Simulation summary

* (001) Al2Fe2Ge surface in I4/mmm: r2SCAN surface energy σ 1.47 J/m^2
* (110) CoSi2Sm surface in Cmcm, NM calculation: r2SCAN surface energy σ 1.61 J/m^2
* TaW4C5 in Amm2, (011) surface: r2SCAN surface energy σ 3.70 J/m^2
* (13-4) B4CSc3 surface in C2/m: r2SCAN surface energy σ 2.11 J/m^2
* CoNiB in P4/mbm, (112) surface: r2SCAN surface energy σ 2.64 J/m^2
* CaNi4Ga2 in P42/mnm, (210) surface, no spin: r2SCAN surface energy σ 1.44 J/m^2
* (01-15) AlGaLa surface in P3m1: r2SCAN surface energy σ 1.01 J/m^2
* (321) Co4MnV3 surface in Im-3m: r2SCAN+rVV10 surface energy σ 3.21 J/m^2
* (100) CsS2Sc surface in C2/c: r2SCAN surface energy σ 0.19 J/m^2
* (11-20) BeLiO4P surface in R3: r2SCAN surface energy σ 0.95 J/m^2
* (100) Br4KTl surface in P212121: r2SCAN+rVV10 surface energy σ 0.18 J/m^2
* (211) Se2Sn surface in Pa-3: r2SCAN+rVV10 surface energy σ 0.25 J/m^2